Simulation summary

We ran LAK on r2SCAN geometries on an O atom (bonded to 2 In and 2 Zn; to 2 In and 1 Zn without the defect; 2.45 Å from the defect) at an O vacancy holding two H (charge 0; as one H on metal and a hydroxyl; the missing O was bonded to 3 In; nearest metals In at 2.0 Å, In at 2.1 Å, In at 2.3 Å, Zn at 3.0 Å and Zn at 3.2 Å) in InGaZnO$_{4}$ in the amorphous phase (remark: such values missed their lab check; a learned potential made the glass; it may ionize in a larger cell; includes a lasting rearrangement of the glass) and found that its quadrupole coupling C_Q of ¹⁷O is -2.40 MHz.